Calculated properties

1. V5S4 in I4/m, (101) surface, 8.8 Å film: HISS calculated electronic band gap 0.0 eV
2. SrRuSn3 in I4mm, Ga substituting for Sn (6-fold site), 1 in 15: r2SCAN meta-GGA substitution energy E_sub 0.0 eV
3. Cs2ZnSnTe4 in I-42m: PET-MAD-S 1.6 (machine-learned potential) enthalpy of formation -0.8 eV per atom
4. Ta₈Pd(100) in I4/mmm, No. 139, slab thickness = 4.8 Å: HSE06 hybrid DFT (remark: doubtful: it includes the strain energy of another functional's geometry) surface formation energy 3.2 J/m^2
5. Zr₂NiGe₂ in C2/m, No. 12: PET-OMat-S (machine-learned potential) modulus of rigidity (Hill average) 77.86 GPa, Young's modulus (Voigt–Reuss–Hill average) 196.7 GPa, polycrystalline Poisson's ratio ν (Hill average) 0.263, longitudinal wave velocity of the polycrystalline aggregate 5.668 km s⁻¹, polycrystalline shear wave velocity 3.214 km s⁻¹, θD from the mean sound velocity 413.6 K
6. Co₂Hf₃Si₄(110) in C2/m, No. 12, slab thickness = 10.7 Å: HSE06 hybrid DFT electronic DOS in a window of about ±0.2 eV centered on the Fermi energy 0.378 states/eV per atom
7. Ga₄As₃Bi in P4̄3m, No. 215: r2SCAN meta-GGA volume 25 A^3/atom
8. NiAuSn₂(100) in Pmmn, No. 59, slab thickness = 7.7 Å: r²SCAN+rVV10 surface formation energy 0.9 J/m^2
9. ordered Mg₀.₄Zn₀.₆S₀.₈Se₀.₂ in Cm, No. 8: HSE06 hybrid DFT calculated smallest valence-to-conduction band gap at the same k-point 3.220 eV
10. Ca₅Ga in P4/mmm, No. 123: DFT (PBEsol) enthalpy of formation -0.2 eV per atom
11. Ba₂OsRhO₆ in R3̄, No. 148: r2SCAN meta-GGA crystallographic density Dx 8.353 g cm⁻³, average distance from each atom to its closest neighbor 2.134 angstrom, a 5.732 angstrom, unit-cell parameter c 13.91 angstrom, average nearest-neighbor distance around Ba (CN = 9) 2.800 angstrom
12. Cd5PbS6 in C2/m: r2SCAN meta-GGA polycrystalline shear wave velocity 2.329 km s⁻¹, θD from the mean sound velocity 279.8 K